Formula; Symmetry; Case; Theory; Remark; Result
Ag₂HgSnS₄; Ama2; -; TASK; -; hole mass (harmonic mean over directions) 0.392 m_e
SrSnP₂O₈; C2/m; -; DFT-PBEsol; doubtful; hole mass (harmonic mean over directions) 2.070 m_e
Li₂CdSiS₃Te; Cm; -; MVS; -; hole mass (harmonic mean over directions) 1.055 m_e
La2Sb2O4I3Br; I4mm; -; optB88-vdW; -; hole mass (harmonic mean over directions) 1.286 m_e
AsN2F5; Immm; -; rev-vdW-DF2; doubtful; hole mass (harmonic mean over directions) 4.742 m_e
MgSc2S4; R-3m; +5.4% shear strain between [11-20] and [1-100]; rev-vdW-DF2; -; "hole mass (harmonic mean over directions) 1.654 m_e; energy relative to the unstrained cell 3.088 meV/atom; shear stress 0.778 GPa"
C₁₆H₁₀ZnN₄O₂; P1̄; -; r2SCAN+D3(BJ); -; hole mass (harmonic mean over directions) 2.325 m_e
CaMgZn₂Se₄; Imm2; -; DFT-r2SCAN; doubtful; hole mass (harmonic mean over directions) 1.304 m_e
Li₁₂As₂BiP; Imm2; -2.4% strain applied along the [010] axis; AK13; doubtful; hole mass (harmonic mean over directions) 0.527 m_e
Na₂UF₈; I4/mmm; ε_biax = +2.4% in the (001) plane; DFT-r2SCAN; -; "hole mass (harmonic mean over directions) 4.148 m_e; energy relative to the unstrained cell 2.000 meV/atom; mean in-plane stress, positive in tension 0.874 GPa"
C₇H₅NO₅; P1̄; -; r2SCAN+rVV10; -; hole mass (harmonic mean over directions) 2.925 m_e
KMg4Bi3; R-3m; -; DFT-r2SCAN; -; hole mass (harmonic mean over directions) 0.156 m_e
CuV₂O₆; P1̄; -2% strain applied along the [001] axis; DFT-HSE06; doubtful; hole mass (harmonic mean over directions) 2.798 m_e
CH₃N₃O₂S; P1̄; +1% strain applied along the [001] axis; DFT (LDA); -; hole mass (harmonic mean over directions) 4.870 m_e
Pb₅HgS₆; C2/m; -; DFT-PBEsol; doubtful; hole mass (harmonic mean over directions) 0.313 m_e
ZrSn₂Se₆; P3̄m1; -; SG4; -; hole mass (harmonic mean over directions) 0.267 m_e
FeN3O3Br; P63mc; at 1 GPa; DFT (LDA); doubtful; hole mass (harmonic mean over directions) 2.525 m_e
C30H20OS; P-1; -; rVV10; doubtful; hole mass (harmonic mean over directions) 3.051 m_e
C2N2Se; Pbca; -; rVV10; -; hole mass (harmonic mean over directions) 1.912 m_e
Mo4SSe6Te; Cm; -; r2SCAN+D3(BJ); -; hole mass (harmonic mean over directions) 1.018 m_e
spinel CdAl₂O₄; -; pressurized to 4 GPa; HLE17; doubtful; hole mass (harmonic mean over directions) 0.948 m_e
Ba2BiO3F; P4/nmm; -; DFT-PBEsol; -; hole mass (harmonic mean over directions) 0.251 m_e
Sr₃Ga₂As₄; C2/c; (100) in-plane biaxial strain of +1.6%, no out-of-plane cell relaxation; DFT-PBEsol; -; "hole mass (harmonic mean over directions) 0.189 m_e; energy relative to the unstrained cell 4.324 meV/atom; mean in-plane stress, positive in tension 1.710 GPa"
Au2CdSnS4; Pmn21; -; DFT-PBEsol; -; hole mass (harmonic mean over directions) 0.745 m_e